Compound	Symmetry	Case	Functional	Remark	Result	experiment
Rb3SbTe4	I-43m	-	r²SCAN+rVV10	-	volume 41.2 Å³/atom	-
BiBr	Pnma	-	r²SCAN+rVV10	-	magnetic moment 0.00 μB/atom	-
KNa2Cu3P2	R-3m	temperature: 300, doping: 20	r²SCAN's bands with HSE06's correction to the gap (without spin-orbit coupling)	-	theoretical band gap of the bands used, negative for an overlap 1.28 eV	-
SbAsO3	R3m	-	hybrid DFT (HSE06)	-	magnetic moment 0.00 μB/atom	-
Ba3Al2Te6	C2/c	-	hybrid DFT (HSE06)	-	theoretical least direct gap 2.49 eV	-
cesium trifluoride	R-3m	-	DFT (r2SCAN)	-	theoretical Kane energy of the transition across the least direct gap 0.00 eV	-
La4GeC4	Cc	-	DFT-PBEsol	-	volume 19.2 Å³/atom	-
Ba2BiTaO6	R-3	-	hybrid DFT (HSE06)	-	magnetic moment 0.00 μB/atom	-
Zr2Cu2Ga	P4/mbm	-	DFT (r2SCAN)	-	density 7.46 g/cm³; cohesive energy 4.74 eV/atom; states at Fermi level 0.637 per eV per atom	-
orthorhombic tantalum(V) nitride	-	-	r²SCAN with independent particles and HSE06's gap, at long wavelengths	-	long-wave birefringence by independent particles 0.079; long-wave refractive index by independent particles 2.92	-
Dy3CuGeS7	P63	-	r²SCAN, of the electrons alone, at long wavelengths	-	refractive index 2.670; birefringence 0.040	-
LiGeCl3	R-3	-	hybrid DFT (HSE06)	-	theoretical band gap 4.67 eV	-
LiVRhGa	F-43m	-	r²SCAN+rVV10	-	formation energy -0.48 eV/atom	-
Re2AlSi	P4mm	-	DFT (r2SCAN)	-	density 12.99 g/cm³; cohesive energy 6.12 eV/atom; states at Fermi level 0.339 per eV per atom	-
Na3AlP2	Ibam	-	HSE06+D3	-	formation energy -0.62 eV/atom	-
LiBeSi	P4/nmm	-	DFT (r2SCAN)	-	density 1.80 g/cm³; energy above competing phases 132 meV/atom; cohesive energy 3.36 eV/atom; states at Fermi level 0.24 per eV per atom	-
strontium metaniobate	C2/m	-	DFT-PBEsol	-	formation energy -2.91 eV/atom	-
La2Al2Br	P63/mmc	-	DFT (r2SCAN)	-	phonon-limited resistivity at 300 K along the best direction in r2SCAN 22.93 μΩ cm; ratio of the highest to the lowest resistivity by direction in r2SCAN 5.54; phonon-limited resistivity at 77 K by Ziman's formula in r2SCAN 5.79 μΩ cm; rise of the phonon-limited resistivity with temperature at 300 K in r2SCAN 0.36 % per K; Drude lifetime of the electrons at 300 K in r2SCAN 17.1 fs; plasma energy in r2SCAN 3.01 eV	-
scandium oxyiodide	Pmmn	-	DFT (r2SCAN)	-	magnetic moment 0.00 μB/atom	-
Ti2CCl2 MXene	-	-	r²SCAN+rVV10, from the optical spectrum	-	plasma energy of the free electrons 2.58 eV	-
YPd2Cd	Fm-3m	-	DFT (r2SCAN)	-	volume 19.1 Å³/atom	-
ZrNiBi	F-43m	-	DFT (r2SCAN)	-	phonon-limited resistivity at 300 K along the best direction in r2SCAN 51.97 μΩ cm; ratio of the highest to the lowest resistivity by direction in r2SCAN 1; phonon-limited resistivity at 77 K by Ziman's formula 10.26 μΩ cm; rise of the phonon-limited resistivity with temperature at 300 K in r2SCAN 0.35 % per K; Drude lifetime of the electrons at 300 K in r2SCAN 5.2 fs; plasma energy in r2SCAN 4.25 eV	-
rubidium bismuth molybdate	Pccm	-	r²SCAN+rVV10	-	density 5.48 g/cm³; cohesive energy 5.26 eV/atom	-
Sb(SO4)Cl	Cc	element: Sb	r²SCAN, calibrated	-	isomer shift of ¹²¹Sb -7.13 mm/s	-
YHgTlPb	P42/mmc	-	DFT (r2SCAN)	-	volume 26.1 Å³/atom	-
Mg2NbBO6	Pnma	-	DFT (r2SCAN)	-	density 4.16 g/cm³; energy above competing phases 1 meV/atom; cohesive energy 6.25 eV/atom	-
ThCo2B2	I4/mmm	wavelength: 633, thickness: 10	r²SCAN, for the best-conducting or the mean polarisation	above a zero of ε1 at 2.36 eV that is too damped to count	energy of the lowest plasmon for the best-conducting or the mean polarisation 6.05 eV	-
ScRh2In	P4/mmm	-	phonons alone in PBEsol, at 300 K	-	mean free path of electrons at 300 K 14.7 nm	-
AcAgSb2	I4/mmm	-	DFT-PBEsol	-	volume 27.4 Å³/atom	-
CrB-type manganese monoboride	-	-	phonons alone in PBEsol, with the spins held in order, at 300 K	-	phonon-limited resistivity at 300 K 19.07 μΩ cm; phonon-limited mean free path of electrons at 300 K 5.2 nm	MnB (Pnma): resistivity = 57 μΩ cm (293 K)
LaPdGe	Imm2	-	DFT (r2SCAN)	-	magnetic moment 0.00 μB/atom	-
niobium dioxide chloride	P21/m	-	r²SCAN+rVV10, averaged at 300 K	-	mean hole mass 3.36 mₑ	-